Compound & Space group & Method & Result \\
\hline
Ga2IrTi3 & P4/mmm & r2SCAN & electrons per atom (filled shells, Ga 4p) 2.5; band centre from the Fermi level (filled shells, Ga 4p) -3.33 eV \\
Mg2InAl & R-3m & r2SCAN & electrons per atom (filled shells, In 5s) 1.4; band centre from the Fermi level (filled shells, In 5s) -5.18 eV; electrons per atom (filled shells, In 5p) 2.6; band centre from the Fermi level (filled shells, In 5p) -3.19 eV; electrons per atom (filled shells, Al 3p) 2.7; band centre from the Fermi level (filled shells, Al 3p) -2.95 eV \\
NiRu4Ir & Amm2 & r2SCAN & electrons per atom (filled shells, Ni 3d) 8.7; band centre from the Fermi level (filled shells, Ni 3d) -2.14 eV; electrons per atom (filled shells, Ru 4d) 7.2; band centre from the Fermi level (filled shells, Ru 4d) -3.39 eV; electrons per atom (filled shells, Ir 5d) 7.8; band centre from the Fermi level (filled shells, Ir 5d) -4.07 eV \\
AgMg5O6 & C2/m & r2SCAN & electrons per atom (filled shells, Ag 4d) 9.5; band centre from the valence band top (filled shells, Ag 4d) -3.46 eV; electrons per atom (filled shells, O 2p) 5.4; band centre from the valence band top (filled shells, O 2p) -2.81 eV \\
Zn4PtNi3 & Pmmm & r2SCAN & electrons per atom (filled shells, Ni 3d) 9.1; band centre from the Fermi level (filled shells, Ni 3d) -1.61 eV; electrons per atom (filled shells, Pt 5d) 9.3; band centre from the Fermi level (filled shells, Pt 5d) -3.68 eV; electrons per atom (filled shells, Zn 3d) 10; band centre from the Fermi level (filled shells, Zn 3d) -7.42 eV \\
SnTi4C2S & P-6m2 & r2SCAN & electrons per atom (filled shells, Ti 3d) 2.9; band centre from the Fermi level (filled shells, Ti 3d) -2.91 eV; electrons per atom (filled shells, Sn 5s) 1.5; band centre from the Fermi level (filled shells, Sn 5s) -7.85 eV; electrons per atom (filled shells, Sn 5p) 2.9; band centre from the Fermi level (filled shells, Sn 5p) -3.61 eV \\
Mn4YCaGe4 & P4/mmm & r2SCAN & electrons per atom (filled shells, Y 4d) 2.1; band centre from the Fermi level (filled shells, Y 4d) -2.82 eV; electrons per atom (filled shells, Mn 3d) 5.6; band centre from the Fermi level (filled shells, Mn 3d) -3.14 eV; electrons per atom (filled shells, Ge 4s) 1.5; band centre from the Fermi level (filled shells, Ge 4s) -9.20 eV \\
Al4Cr2Zr & I4/mmm & r2SCAN & electrons per atom (filled shells, Zr 4d) 3.3; band centre from the Fermi level (filled shells, Zr 4d) -1.88 eV; electrons per atom (filled shells, Cr 3d) 5.1; band centre from the Fermi level (filled shells, Cr 3d) -2.53 eV; electrons per atom (filled shells, Al 3p) 2.3; band centre from the Fermi level (filled shells, Al 3p) -3.57 eV \\